r2SCAN meta-GGA gives orthorhombic In4 Ir1 S1 (space group Imma) a partial DOS of Ir 5d states at E_F per eV and Ir atom of 0.27, a partial DOS of In 5s states at E_F per eV and In atom of 0.049, a partial DOS of In 5p states at E_F per eV and In atom of 0.25 and a partial DOS of S 3p states at E_F per eV and S atom of 0.19. r2SCAN meta-GGA gives monoclinic Ir4 Zn3 Zr2 (space group C2/m) a partial DOS of Zr 4d states at E_F per eV and Zr atom of 0.44, a partial DOS of Ir 5d states at E_F per eV and Ir atom of 0.41 and a partial DOS of Zn 3d states at E_F per eV and Zn atom of 0.011. r2SCAN meta-GGA gives tetragonal Mn3 Ta2 Ti1 (space group P4/mmm) a partial DOS of Ti 3d states at E_F per eV and Ti atom of 0.19, a partial DOS of Ta 5d states at E_F per eV and Ta atom of 0.14 and a partial DOS of Mn 3d states at E_F per eV and Mn atom of 0.59. r2SCAN meta-GGA predicts that tetragonal B1 C1 Th1 (space group P4122) has a partial DOS of Th 6d states at E_F per eV and Th atom of 0.33, a partial DOS of Th 5f states at E_F per eV and Th atom of 0.22, a partial DOS of B 2p states at E_F per eV and B atom of 0.21 and a partial DOS of C 2p states at E_F per eV and C atom of 0.17. r2SCAN meta-GGA predicts that orthorhombic As3 P1 (space group Cmcm) has a partial DOS of As 4s states at E_F per eV and As atom of 0.013, a partial DOS of As 4p states at E_F per eV and As atom of 0.055 and a partial DOS of P 3p states at E_F per eV and P atom of 0.051. r2SCAN meta-GGA predicts that rhombohedral Ce1 Hg4 La1 Mg2 (space group R-3m) has a partial DOS of La 5d states at E_F per eV and La atom of 0.64, a partial DOS of La 4f states at E_F per eV and La atom of 0.15, a partial DOS of Ce 5d states at E_F per eV and Ce atom of 0.60, a partial DOS of Ce 4f states at E_F per eV and Ce atom of 0.75 and a partial DOS of Hg 5d states at E_F per eV and Hg atom of 0.015. r2SCAN meta-GGA predicts that tetragonal Cu1 Pt1 Zn2 (space group P4/mmm) has a partial DOS of Pt 5d states at E_F per eV and Pt atom of 0.27, a partial DOS of Cu 3d states at E_F per eV and Cu atom of 0.13 and a partial DOS of Zn 3d states at E_F per eV and Zn atom of 0.009. r2SCAN meta-GGA predicts that tetragonal Co7 Fe1 (space group P4/mmm) has a partial DOS of Fe 3d states at E_F per eV and Fe atom of 0.51 and a partial DOS of Co 3d states at E_F per eV and Co atom of 0.60. r2SCAN meta-GGA gives tetragonal Mn1 Ni5 Si1 (space group P4/mmm) a partial DOS of Mn 3d states at E_F per eV and Mn atom of 0.31, a partial DOS of Ni 3d states at E_F per eV and Ni atom of 0.87 and a partial DOS of Si 3p states at E_F per eV and Si atom of 0.19. r2SCAN meta-GGA predicts that hexagonal Bi1 C2 Cu1 Sc4 (space group P-6m2) has a partial DOS of Sc 3d states at E_F per eV and Sc atom of 0.46, a partial DOS of Cu 3d states at E_F per eV and Cu atom of 0.059, a partial DOS of C 2p states at E_F per eV and C atom of 0.050, a partial DOS of Bi 6s states at E_F per eV and Bi atom of 0.015 and a partial DOS of Bi 6p states at E_F per eV and Bi atom of 0.33. r2SCAN meta-GGA predicts that Nb2CAs MAX phase (space group P63/mmc) has a partial DOS of Nb 4d states at E_F per eV and Nb atom of 0.53, a partial DOS of C 2p states at E_F per eV and C atom of 0.078, a partial DOS of As 4s states at E_F per eV and As atom of 0.016 and a partial DOS of As 4p states at E_F per eV and As atom of 0.15. r2SCAN meta-GGA predicts that monoclinic Al1 Pd8 Si2 (space group C2/m) has a partial DOS of Pd 4d states at E_F per eV and Pd atom of 0.26, a partial DOS of Al 3p states at E_F per eV and Al atom of 0.44 and a partial DOS of Si 3p states at E_F per eV and Si atom of 0.40.